DFT (r2SCAN) predicts that ScGaO3 (Pm-3m) has a hole mass (harmonic mean over directions) of 0.710 m_e, a shear modulus (Hill average) of 101.0 GPa, a Young's modulus (Hill average) of 261.0 GPa, an elastic constant C11 of 392.1 GPa and an elastic constant C12 of 117.5 GPa. DFT-PBEsol predicts that ferroelectric orthorhombic HfO2 has a hole mass (harmonic mean over directions) of 1.901 m_e. AM05 gives Mg2Zn3O5 (Cm) (-1.5% biaxial strain in the (001) plane) (remark: doubtful) a hole mass (harmonic mean over directions) of 0.751 m_e. GLLB-SC predicts that Al2O3 (R3m, No. 160) (+2.4% uniaxial strain along [0001]) has a hole mass (harmonic mean over directions) of 0.919 m_e. DFT (LDA) gives ordered In0.5Al0.5N (P3m1, No. 156) (+3% uniaxial strain along [0001], other dimensions held) a hole mass (harmonic mean over directions) of 0.325 m_e. DFT (r2SCAN) gives GeSiP2O (Cc) a hole mass (harmonic mean over directions) of 0.667 m_e. DFT (LDA) predicts that MgZn5O6 (Cm, No. 8) (+1.6% biaxial strain in the (001) plane) has a hole mass (harmonic mean over directions) of 0.535 m_e, an energy relative to the unstrained cell of 3.206 meV/atom and a mean in-plane stress, positive in tension of 2.759 GPa. PBE+U gives Mg2SnSiO6 (R3, No. 146) a hole mass (harmonic mean over directions) of 2.124 m_e. DFT-PBEsol predicts that InGaAlN3 (Imm2) (+2.4% biaxial strain in the (001) plane) has a hole mass (harmonic mean over directions) of 0.364 m_e, an energy relative to the unstrained cell of 8.676 meV/atom and a mean in-plane stress, positive in tension of 4.611 GPa. GLLB-SC gives Na3AlP2 (C2/c, No. 15) (-1.5% biaxial strain in the (001) plane) (remark: doubtful) a hole mass (harmonic mean over directions) of 1.715 m_e. vdW-DF predicts that TiWO5 (I4mm, No. 107) (remark: doubtful) has a hole mass (harmonic mean over directions) of 1.539 m_e. DFT-PBEsol predicts that BaSrZnO3 (Imm2, No. 44) (remark: doubtful) has a hole mass (harmonic mean over directions) of 1.575 m_e. DFT-PBEsol predicts that InGa2N3 (P3m1) (+4.5% shear strain between [11-20] and [0001]) (remark: doubtful: the gap is so narrow that the bands may be inverted) has a hole mass (harmonic mean over directions) of 0.281 m_e. DFT-PBE gives ordered Mg0.25Zn0.75S (Cm, No. 8) a hole mass (harmonic mean over directions) of 0.520 m_e. DFT (r2SCAN) predicts that InAlPAs (Pm, No. 6) (-1.5% uniaxial strain along [010]) has a hole mass (harmonic mean over directions) of 0.238 m_e, an energy relative to the unstrained cell of 1.801 meV/atom and a uniaxial stress, positive in tension of -1.598 GPa. DFT-PBEsol gives Sn2Sb2O7 (P21/c) a hole mass (harmonic mean over directions) of 2.489 m_e. PBE+U predicts that KScHf2O6 (I-42m) has a hole mass (harmonic mean over directions) of 1.226 m_e. DFT (LDA) gives Hf3ZrS6Se2 (Pm, No. 6) (+1.5% biaxial strain in the (001) plane) a hole mass (harmonic mean over directions) of 0.502 m_e, an energy relative to the unstrained cell of 5.080 meV/atom and a mean in-plane stress, positive in tension of 2.503 GPa. DFT-PBE predicts that cubic In2Ge2O7 (-0.5% biaxial strain in the (110) plane) (remark: doubtful) has a hole mass (harmonic mean over directions) of 1.860 m_e. rVV10 predicts that BN (Fmm2, No. 42) (-1.2% uniaxial strain along [100]) has a hole mass (harmonic mean over directions) of 0.931 m_e, an energy relative to the unstrained cell of 3.530 meV/atom and a uniaxial stress, positive in tension of -10.10 GPa. DFT-PBE predicts that LiAu7O4 (C2/m) has a hole mass (harmonic mean over directions) of 0.325 m_e. DFT-PBEsol predicts that Li6CdCl8 (Fm-3m, No. 225) (remark: doubtful) has a hole mass (harmonic mean over directions) of 1.380 m_e. LAK gives Ag5PS4Cl2 (Amm2, No. 38) a hole mass (harmonic mean over directions) of 1.297 m_e. PBE+D3(BJ) gives ordered WSe1.25Te0.75 (P3m1, No. 156) a hole mass (harmonic mean over directions) of 1.149 m_e. DFT-PBE gives ZrP2S6 (Fdd2, No. 43) a hole mass (harmonic mean over directions) of 1.551 m_e. DFT-PBEsol predicts that ordered Zr0.25Ti0.75O2 (C222, No. 21) (remark: doubtful) has a hole mass (harmonic mean over directions) of 2.417 m_e. DFT-PBEsol gives YScAl2N4 (Fmmm, No. 69) a hole mass (harmonic mean over directions) of 0.438 m_e and an energy relative to the Pmm2 order with 46% unlike pairs of 30.52 meV/atom. DFT-PBEsol gives LiBGeO4 (I-4) (+1.2% biaxial strain in the (001) plane) (remark: doubtful) a hole mass (harmonic mean over directions) of 4.251 m_e. DFT-PBEsol gives LiGaSiO4 (C2/m, No. 12) a hole mass (harmonic mean over directions) of 1.628 m_e. DFT-PBEsol predicts that K2Sb4S7 (C2/c, No. 15) (remark: doubtful) has a hole mass (harmonic mean over directions) of 1.605 m_e. DFT-PBE predicts that InGa2AlO6 (R3, No. 146) (+1.5% biaxial strain in the (0001) plane, other dimensions held) has a hole mass (harmonic mean over directions) of 1.775 m_e, an energy relative to the unstrained cell of 6.619 meV/atom and a mean in-plane stress, positive in tension of 6.864 GPa. PBE+D3 gives In2SbBr (Cm, No. 8) a hole mass (harmonic mean over directions) of 0.508 m_e.